{"compound": "InGeF3", "space_group": "No. 11", "method": "r2SCAN+rVV10", "mean Bader charge (In) [e]": 0.94, "mean Bader charge (Ge) [e]": 1.43, "mean Bader charge (F) [e]": -0.79}